Simulation summary

compound; space group; case; method; remark; slope of the migration barrier with tensile biaxial strain in the (001) plane [meV/%]; slope of the migration barrier with tensile strain under uniaxial stress along [100] (minimum over orientations) [meV/%]; slope of the migration barrier with tensile strain under uniaxial stress along [100] (maximum over orientations) [meV/%]
ZrSiO4; I41/amd; W migration by the interstitial mechanism, path: the lowest for long-range travel along one line, charge +2; DFT-PBEsol; "a change of spin could lower the barrier; the supercell may bias an open shell's anisotropy; not checked against measurements"; -133; -74; -52